First-principles data

Task: estimate the r2SCAN result for Pt impurity at the (10-11) symmetric tilt boundary with [1-210] tilt axis in hexagonal close-packed Ru (solute on the Ru site 1.9 Å away from the interface plane, boundary area of 0.66 nm² per solute atom) (remark: this method missed its lab check).
Answer: segregation energy from a substitutional site in bulk Ru (negative if bound) -0.07 eV